Simulation summary

r²SCAN on HSE06 geometries gives the Ca_Al-Cu_i associate in alpha-alumina (+1 charge state, S = 1/2, symmetry close to C1) an integrated spin density summed over all Al sites of 0.00 electrons, an integrated spin density summed over all Ca sites of 0.00 electrons, an integrated spin density summed over all Cu sites of 0.63 electrons and an integrated spin density summed over all O sites of 0.37 electrons. HSE predicts that the Mg_Al-V_Al associate in w-aluminum nitride (0 charge state, spin-1, near-Cs symmetry) (remark: the ground state is unsure; may be spin-contaminated) has an integrated spin density summed over all Al sites of 0.02 electrons, an integrated spin density summed over all Mg sites of 0.00 electrons and an integrated spin density summed over all N sites of 1.98 electrons.